Simulation summary

Crystal; Symmetry; System; Functional; Remark; Electron affinity [eV]; experiment
KNa2O4V; I-42m; (100)-oriented surface, 8.6 Å film; HSE06 hybrid DFT; -; 2.3; -
PtTe; P4_2/mmc; (101)-oriented surface, 10.2 Å film; HSE06 hybrid DFT; -; 4.8; -
MgAgCl3; P-31m; (10-10) surface, 5.7 Å film; DFT (PBEsol); -; 3.8; -
MgCdSSe; Pm; (010) surface, 10.4 Å film; HSE12; -; 3.5; -
Se6Ti2Zr; -; 2D sheet; r2SCAN meta-GGA; -; 5.4; -
Ga5NP4; Imm2; (100)-oriented surface, 5.6 Å film; r2SCAN meta-GGA; -; 4.7; -
HgSSeZn; P222_1; (110)-oriented surface, 16.3 Å film; WC; -; 4.7; -
PtSe4Te; -; neutral Se vacancy defect (next to 2 Pt and 1 Te) in a sheet, 36-atom cell; DFT (PBEsol); -; 4.8; -
HfSe2Te2Zr; Pm; 2D sheet, 4 layers; r2SCAN meta-GGA; doubtful; 5.0; -
BeS4Zn3; I-42m; (100)-oriented surface, 5.2 Å film; r2SCAN+rVV10; -; 5.2; -
BaSe3 (barium triselenide); Cmcm; (001)-oriented surface, 14.6 Å film; r2SCAN+D4; -; 3.8; -
Al2MgSe4; -; In-on-Al substitution in a sheet, 1 in 8; HISS; -; 3.4; -
rutile-type silicon dioxide; -; (100)-oriented surface, 10.5 Å film; revTPSS; -; 3.6; SiO2 (amorphous): electron affinity 0.9 eV (300 K, approximate)
Mg2Cd2ZnS5; Imm2; (100) surface, 4.0 Å film; HSE06 hybrid DFT; -; 3.2; -
Mg3Pb4Se7; C2/m; (100) surface, 8.3 Å film; HSE12; -; 4.1; -
MgZn3O4; C2/m; (001) surface, 11.1 Å film; DFT (PBEsol); -; 4.4; -